DFT results

r2SCAN+D4 gives (PHICl)(PHI₂) (space group P1, triclinic) a density of 3.57 g/cm³.

r2SCAN+D4 predicts that GaRhI₆ (space group Fdd2, orthorhombic) has a density of 5.63 g/cm³ and an energy above competing phases of 39 meV/atom.

r2SCAN+rVV10 predicts that RaSrAt₄ (space group P2₁/m, monoclinic) has a density of 6.40 g/cm³ and an energy above competing phases of 37 meV/atom.

r2SCAN+rVV10 gives Na₂PdSe₂ (space group Cmc2₁, orthorhombic) a density of 4.68 g/cm³, an energy above competing phases of -31 meV/atom and a cohesive energy of 3.36 eV/atom.

DFT (PBE) predicts that RbNaO (space group P4/nmm, tetragonal) has a density of 3.66 g/cm³, an energy above competing phases of 10 meV/atom and a cohesive energy of 2.70 eV/atom.

rev-vdW-DF2 gives LiAuI₄ (space group P2₁/c, monoclinic) a density of 5.97 g/cm³.

DFT (PBE) gives Cs₃CuF₆ (space group C2/m, monoclinic) a density of 4.44 g/cm³, an energy above competing phases of -50 meV/atom and a cohesive energy of 3.54 eV/atom.

r2SCAN meta-GGA predicts that MoCo₃ (space group R-3m, rhombohedral) has a density of 9.87 g/cm³, an energy above competing phases of 138 meV/atom, a cohesive energy of 4.81 eV/atom and a states at Fermi level of 0.68 per eV per atom.